Computed values

Formula  Symmetry  System  Method  Result
SrAg2S2  I41/amd  +1.5% uniaxial strain along [100]  GGA-PBEsol  volume 23.2 Å³/atom
tetragonal Si5C3  P-4m2  pressure: 6 GPa  GGA-PBEsol  volume 11.4 Å³/atom
trigonal Al6Se5S  P3m1  (0001) in-plane biaxial strain of +1.5%  GLLB-SC  calculated band gap 2.39 eV
monoclinic C8H8BrNO2  P21  sheared by +4.5% between the [100] and [010] axes  r2SCAN+D3(BJ)  energy relative to the unstrained cell 0.370 meV/atom; shear stress 0.255 GPa